compound	space group	functional	result	experiment
CrN4Zn3	Pmn21, orthorhombic	r2SCAN meta-GGA	mass density 5.60 g/cm^3; signed distance to the hull of all other phases (positive above) -36 meV per atom; cohesive energy of the solid 3.65 eV per atom	-
Ba6Gd2O18W3	R-3, rhombohedral	r2SCAN meta-GGA	mass density 7.52 g/cm^3; signed distance to the hull of all other phases (positive above) -13 meV per atom; cohesive energy of the solid 6.38 eV per atom	-
B2BeC2Mg2Si	P3m1, trigonal	r2SCAN meta-GGA	mass density 2.85 g/cm^3; signed distance to the hull of all other phases (positive above) 104 meV per atom; cohesive energy of the solid 5.07 eV per atom; N(EF) 0.09 per eV per atom	-
CPb2S2Ta2	R-3m, rhombohedral	vdW-DF3-opt2	mass density 10.23 g/cm^3; signed distance to the hull of all other phases (positive above) 64 meV per atom; N(EF) 0.41 per eV per atom	-
Te4TlY2	R-3m, rhombohedral	vdW-DF-cx	mass density 6.38 g/cm^3; signed distance to the hull of all other phases (positive above) 106 meV per atom; N(EF) 0.45 per eV per atom	-
In2Ir4Sb3Ta3	P-43m, cubic	r²SCAN+rVV10	mass density 13.22 g/cm^3; signed distance to the hull of all other phases (positive above) -2 meV per atom; cohesive energy of the solid 6.25 eV per atom	-
AuBa2P	Fm-3m, cubic	r²SCAN+rVV10	mass density 6.97 g/cm^3; signed distance to the hull of all other phases (positive above) 33 meV per atom; cohesive energy of the solid 4.01 eV per atom	-
CaHgSe2	R-3m	r2SCAN meta-GGA	mass density 6.59 g/cm^3; signed distance to the hull of all other phases (positive above) 160 meV per atom; cohesive energy of the solid 3.04 eV per atom	-
β-barium orthotitanate	-	r²SCAN+U	mass density 5.14 g/cm^3; signed distance to the hull of all other phases (positive above) -14 meV per atom	density 5.3 g/cm³ (pycnometric)
Br2HfO	Immm, orthorhombic	r2SCAN meta-GGA	mass density 5.71 g/cm^3; signed distance to the hull of all other phases (positive above) 160 meV per atom; cohesive energy of the solid 5.23 eV per atom	-
TiW2	I4/mmm	r2SCAN meta-GGA	mass density 14.44 g/cm^3; signed distance to the hull of all other phases (positive above) 43 meV per atom; cohesive energy of the solid 6.90 eV per atom; N(EF) 0.97 per eV per atom	-
NbO20P4V3	P4, tetragonal	r²SCAN+U	mass density 3.57 g/cm^3; signed distance to the hull of all other phases (positive above) 7 meV per atom	-
LiCuO2	Fd-3m	r²SCAN+U	mass density 4.98 g/cm^3; signed distance to the hull of all other phases (positive above) 12 meV per atom	-
C2N2Sc3Ta	R-3m, rhombohedral	r2SCAN meta-GGA	mass density 6.61 g/cm^3; signed distance to the hull of all other phases (positive above) 11 meV per atom; cohesive energy of the solid 7.08 eV per atom; N(EF) 0.10 per eV per atom	-
B4Co3Ni	Pm, monoclinic	r2SCAN meta-GGA	mass density 7.56 g/cm^3; signed distance to the hull of all other phases (positive above) 6 meV per atom; cohesive energy of the solid 5.73 eV per atom; N(EF) 0.37 per eV per atom	-
hexagonal Laves phase Ir3Mg2Si	-	r2SCAN meta-GGA	mass density 11.78 g/cm^3; signed distance to the hull of all other phases (positive above) 48 meV per atom; cohesive energy of the solid 5.47 eV per atom; N(EF) 0.61 per eV per atom	-